Formula & Space group & Case & Functional & Remark & Result \\
\hline
Nb3Te & Pm-3n & - & HSE06 & - & DOS near E$_{F}$ (about ±0.4 eV) 0.437 states/eV per atom \\
A15 Ta$_{3}$Si & - & - & r²SCAN+D3(BJ)-ATM+SOC & - & DOS near E$_{F}$ (about ±0.4 eV) 0.870 states/eV per atom \\
Sc6Bi2SbS3 & C2/m & -1.6% uniaxial strain along [010] & HSE06 & - & DOS near E$_{F}$ (about ±0.4 eV) 0.379 states/eV per atom; E$_{strain}$ 1.917 meV/atom; stress along the uniaxial loading direction (positive for tension) -1.798 GPa \\
Mo2WAl9 & Fmmm & - & rev-vdW-DF2 & - & DOS near E$_{F}$ (about ±0.4 eV) 0.433 states/eV per atom \\
orthorhombic Al$_{2}$RuMnMg$_{2}$ & Cmmm, orthorhombic & - & N12 & - & DOS near E$_{F}$ (about ±0.4 eV) 0.634 states/eV per atom; near-E$_{F}$ spin polarization -33.90 %; maximum site-projected spin moment 2.405 Bohr magnetons; mixing energy relative to MgRuAl and MgMnAl in the Pmmm structure -9.652 meV/atom \\
Co5Si & P2/m & - & PBEsol & doubtful: it relaxed to a cell whose proportions differ from the given one's by over 8% & DOS near E$_{F}$ (about ±0.4 eV) 1.268 states/eV per atom; near-E$_{F}$ spin polarization -36.04 %; maximum zone-centre vibrational frequency of the computational cell 345.1 1/cm; maximum site-projected spin moment 1.337 Bohr magnetons \\
TaPdSi & Pnma & - & LDA & - & DOS near E$_{F}$ (about ±0.4 eV) 0.524 states/eV per atom \\
tetragonal Sn$_{2}$Zn$_{4}$Cd$_{3}$Mg$_{3}$ & I4/mmm, tetragonal & - & r²SCAN+rVV10 & - & DOS near E$_{F}$ (about ±0.4 eV) 0.315 states/eV per atom \\
Pt2InF8 & C2/m & - & MS-B86bl & - & DOS near E$_{F}$ (about ±0.4 eV) 0.241 states/eV per atom \\
orthorhombic SnCu$_{6}$TeSe$_{4}$S$_{4}$ & Imm2, orthorhombic & - & LDA & - & DOS near E$_{F}$ (about ±0.4 eV) 0.327 states/eV per atom \\
Sc2SbS & C2/m & - & r2SCAN & - & DOS near E$_{F}$ (about ±0.4 eV) 0.451 states/eV per atom; maximum zone-centre vibrational frequency of the computational cell 293.9 1/cm \\
In2B6N5P3 & P3m1 & - & GFN1-xTB (tight binding) & - & DOS near E$_{F}$ (about ±0.4 eV) 0.163 states/eV per atom \\
tetragonal CoTi$_{2}$ & I4/mcm, tetragonal & - & r2SCAN & - & DOS near E$_{F}$ (about ±0.4 eV) 1.182 states/eV per atom; maximum zone-centre vibrational frequency of the computational cell 300.9 1/cm \\
Zr4S3SeTe4 & P3m1 & - & r²SCAN+rVV10 & - & DOS near E$_{F}$ (about ±0.4 eV) 0.233 states/eV per atom; isotropic shear modulus μ (Hill approximation) 17.51 GPa; aggregate Young's modulus Y (VRH) 44.02 GPa; elastic modulus C$_{11}$ 96.05 GPa; elastic modulus C$_{12}$ 23.31 GPa; elastic modulus C$_{13}$ 10.56 GPa \\
WNi2Pt2 & C2/m & - & BEEF-vdW & - & DOS near E$_{F}$ (about ±0.4 eV) 0.934 states/eV per atom; maximum zone-centre vibrational frequency of the computational cell 212.9 1/cm \\
Ti2SSeTe2 & P3m1 & - & LDA+SOC & - & DOS near E$_{F}$ (about ±0.4 eV) 0.556 states/eV per atom \\
monoclinic HfAl$_{2}$N$_{2}$ & C2/m, monoclinic & - & r2SCAN & - & DOS near E$_{F}$ (about ±0.4 eV) 0.280 states/eV per atom \\
tetragonal Ag$_{5}$LiSb$_{2}$O$_{8}$ & P-4, tetragonal & - & PBEsol & - & DOS near E$_{F}$ (about ±0.4 eV) 0.315 states/eV per atom; maximum zone-centre vibrational frequency of the computational cell 646.7 1/cm \\
HfNb3Si2C6 & P3m1 & - & WC & - & DOS near E$_{F}$ (about ±0.4 eV) 0.397 states/eV per atom \\
orthorhombic Al$_{6}$PdCuSr$_{2}$ & Amm2, orthorhombic & - & AM05 & - & DOS near E$_{F}$ (about ±0.4 eV) 0.417 states/eV per atom; mixing energy relative to SrPdAl$_{3}$ and SrCuAl$_{3}$ in the I4mm structure -1.134 meV/atom \\
orthorhombic CSi$_{3}$ & Pmmn, orthorhombic & - & HSEsol & - & DOS near E$_{F}$ (about ±0.4 eV) 0.041 states/eV per atom; maximum zone-centre vibrational frequency of the computational cell 834.5 1/cm \\
tetragonal SnPbIn$_{2}$Rb$_{2}$ & P4mm, tetragonal & - & r²SCAN+rVV10 & doubtful & DOS near E$_{F}$ (about ±0.4 eV) 0.224 states/eV per atom \\
WVSi4 & P4/nmm & - & r²SCAN+SOC & - & DOS near E$_{F}$ (about ±0.4 eV) 0.284 states/eV per atom \\
trigonal AlIn$_{5}$N$_{3}$P$_{3}$ & P3m1, trigonal & sheared by +1.8% between the [0001] and [1-100] axes & HSE12s & - & DOS near E$_{F}$ (about ±0.4 eV) 0.038 states/eV per atom; E$_{strain}$ 0.700 meV/atom; stress in shear 0.651 GPa \\